First-principles data

crystal	functional	result
gas-phase formation of Nb(SiH$_{3}$)I$_{4}$ and SiH$_{3}$I from NbI$_{5}$ and Si$_{2}$H$_{6}$ by silylation	ωB97X-D3(BJ)	distance between the newly bonded Nb and Si atoms in the first product 2.61 Å; Mayer bond order (MBO) of the newly formed Nb–Si bond in the first product 0.93; partial atomic charge (Hirshfeld) on Nb in product 1 0.41 e; length of the newly formed Si–I bond in the second product 2.42 Å; MBO of the newly formed Si–I bond in product 2 1.14; Hirshfeld (stockholder) charge on the second product's Si atom 0.28 e
gas-phase formation of Nb(SiH$_{3}$)Cl$_{4}$ and SiH$_{3}$Cl from NbCl$_{5}$ and Si$_{2}$H$_{6}$ by silylation	ωB97X-D3(BJ)	distance between the newly bonded Nb and Si atoms in the first product 2.59 Å; Mayer bond order (MBO) of the newly formed Nb–Si bond in the first product 0.95; partial atomic charge (Hirshfeld) on Nb in product 1 0.63 e; length of the newly formed Si–Cl bond in the second product 2.05 Å; MBO of the newly formed Si–Cl bond in product 2 1.13; Hirshfeld (stockholder) charge on the second product's Si atom 0.34 e